otherwise hydrogen-covered silicon (110) face, gain peak (mostly the antisymmetric B-H stretch of BH2 bonded to Ge) in the infrared difference spectrum (after less before, reacting groups only, field normal to the surface, 20 cm-1 line width) of the step BH3(g) → BH2* + H* (at two bonded surface atoms (bare Ge and bare Ge)), simulation cell of 1.3 nm²
functional: r2SCAN+rVV10
remark: the product may have lower forms
band position (harmonic approximation): 2682 cm⁻¹

amorphous InGaZnO4 with 6.9 OH per nm², band of the Ga-O stretch of O bonded to Ga and W (one mode per cell) at the reacting site before the step O-WF5* + H2O → O-WF4(OH)* + HF (earlier: WF6 binds at O-H and loses F as HF), 1.2 nm² cell
functional: rev-vdW-DF2
remark: such values missed their lab check in r2SCAN+rVV10; one small patch, and a learned potential made the glass; less sure, as it couples to atoms that were held
band position (harmonic approximation): 438 cm⁻¹

4H-SiC in P63mc, Al on Si's site next to a vacancy of C, 4H polytype, charge -2, Cs symmetry, local vibrational mode: the 2nd highest of 3, mostly of atoms other than the defect's Al, in a phonon gap
functional: HSE06 at r2SCAN's lattice
remark: its lab check passed, but had no case like this
harmonic wavenumber ν̃: 676 cm⁻¹

α-cristobalite SiO2(101) with 4.9 single silanols per nm², band of the bend of OH bonded to Sn (mixed with the Si-O stretch of OH bonded to Si; motion of the slab's own bonds; the higher in wavenumber of 2 such; one mode per cell) at the reacting site before the step Sn-O-H* + HfCl4 → Sn-O-HfCl3* + HCl (earlier: SnCl4 binds at O-H and loses Cl as HCl, then H2O replaces the grafted group's Cl with OH, releasing HCl (three times)), 1.6 nm² cell
functional: PBEsol
remark: such values missed their lab check in r2SCAN+rVV10
band position (harmonic approximation): 977 cm⁻¹

cubic diamond (C), C–C complex (C(i)–C(i)), charge 0, C1 symmetry, local vibrational mode: the 2nd highest of 5 found about its light atoms
functional: HSE06 at r2SCAN's lattice
remark: the defect has a further local mode, which wasn't calculated
harmonic wavenumber ν̃: 1881 cm⁻¹

hydroxylated monoclinic HfO2(-111), with 2.3 terminal OH and 2.3 bridging OH per nm², band of the antisymmetric Si-Cl stretch of Cl bonded to Hf and Si (one mode per cell) at the reacting site after the step O-H* + Si(nPr)Cl3 → O-Si(nPr)Cl2* + HCl, 1.3 nm² cell
functional: PBEsol
remark: such values missed their lab check in r2SCAN+rVV10; the product may have lower forms
band position (harmonic approximation): 296 cm⁻¹

hydroxylated α-Al2O3(0001) (15.3 bridging OH/nm²), band of the O-H stretch of weakly hydrogen-bonded OH bonded to two Al (2 modes per cell) at the reacting site after the step O-H* + HfCl4 → O-HfCl3* + HCl, simulation cell of 1.4 nm²
functional: PBEsol
remark: such values missed their lab check in r2SCAN+rVV10; the product may have lower forms
harmonic vibrational frequency (intensity-weighted average): 3553 cm⁻¹

clean Ru(0001), band of the symmetric Ru-Si stretch of SiH bonded to three Ru (one mode per cell) at the reacting site before the step SiH2* → SiH* + H* (earlier: SiH4 dissociates at its bond to H, then the fragment gives H to the face), simulation cell of 1.0 nm²
functional: PBEsol
remark: such values missed their lab check in r2SCAN+rVV10; one H had left the Si atom beforehand, which the equation doesn't show
band position (harmonic approximation): 424 cm⁻¹

clean Mo(110), band of the bend of CH bonded to two C and two Mo (mixed with the skeletal bend at CH bonded to two C and two Mo; bend of CH bonded to two C and Mo; the 5th highest in wavenumber of 5 such; one mode per cell) at the reacting site after the step C5H5* → C5H4* + H* (earlier: Cp is adsorbed alone), simulation cell of 1.1 nm²
functional: r2SCAN+rVV10
remark: such values missed their lab check in r2SCAN+rVV10; the product may have lower forms
band position (harmonic approximation): 830 cm⁻¹

zincblende GaAs in F-43m, O–Si complex (O(As)–Si(Ga)), charge +2, Cs symmetry, local vibrational mode: the highest of 4, shared by the defect's O and Si
functional: RPBE at r2SCAN's lattice
harmonic mode frequency ω (64-site supercell, Brillouin zone sampled at one point): 797 cm⁻¹

alpha-GaN, Cd–Si complex (Cd(Ga)–Si(Ga)), charge 0, C1 symmetry, local vibrational mode: the 2nd highest of 10 found about its light atoms, mainly a stretch of N-Si
functional: PBEsol at r2SCAN's lattice
remark: the defect has a further local mode, which wasn't calculated; may lie within the host's longitudinal optical band
harmonic wavenumber ν̃: 761 cm⁻¹

cubic Y2O3 in Ia-3, Si on Y's site next to Zr on Y's site, charge -1, C1 symmetry, local vibrational mode: the 2nd highest of 2 found about its light atoms, mainly a stretch of O-Si
functional: r2SCAN
remark: its lab check passed, but had no case like this
harmonic wavenumber ν̃: 707 cm⁻¹
ω_harm (defect ²⁸Si → ³⁰Si): 702 cm⁻¹
¹⁸O-labelled mode wavenumber in the harmonic approximation (label replacing one ¹⁶O at 1.72 Å from the Si of the defect): 685 cm⁻¹

clean Ta(110), band of the C-H stretch of CH bonded to two C and Ta (one mode per cell) at the reacting site after the step RuCp2 → Ru(C5H5)* + C5H5*, simulation cell of 1.2 nm²
functional: r2SCAN+rVV10
remark: such values missed their lab check in r2SCAN+rVV10; the product may have lower forms
band position (harmonic approximation): 3193 cm⁻¹
Morse-corrected vibrational frequency: 3063 cm⁻¹
harmonic frequency with H replaced by D: 2359 cm⁻¹

zinc-blende InP in F-43m, C on P's site next to a vacancy of P, charge +2, Cs symmetry, local vibrational mode: the 3rd highest of 3, mainly a stretch of In-C
functional: r2SCAN
harmonic wavenumber ν̃: 472 cm⁻¹
harmonic mode frequency ω (64-site supercell, Brillouin zone sampled at one point): 469 cm⁻¹
harmonic vibrational wavenumber after ¹²C → ¹³C isotopic substitution of the defect's C: 455 cm⁻¹

β-Si3N4(10-10) with 4.5 NH2 and 4.5 NH per nm², band of the scissor of NH2 bonded to Si (4 modes per cell) at the reacting site after the step N-H* + HfCl4 → N-HfCl3* + HCl, 1.3 nm² cell
functional: PBEsol
remark: such values missed their lab check in r2SCAN+rVV10; the product may have lower forms
harmonic vibrational frequency (intensity-weighted average): 1508 cm⁻¹

wurtzite ZnO, Si–Sn complex (Si(Zn)–Sn(Zn)), charge +2, Cs symmetry, local vibrational mode: the 3rd highest of 6
functional: r2SCAN
remark: its lab check passed, but had no case like this
harmonic wavenumber ν̃: 816 cm⁻¹
ω_harm (defect ²⁸Si → ³⁰Si): 805 cm⁻¹